DFT results

At the r2SCAN+rVV10 level, the reaction MoCl5 → MoCl4* + Cl* at a full inhibitor layer of pivalic acid (bound by tBuCOOH → C5H9O2* + ½ H2; 3.9 per nm²), less one molecule per cell, on bare TiN(100) (1.78 nm² cell) shows a Bader charge of the reacting Ti atom at the transition state of 1.91 e, a Bader charge of the reacting Mo atom at the transition state of 1.80 e and a Bader charge of the reacting Cl atom at the transition state of -0.74 e.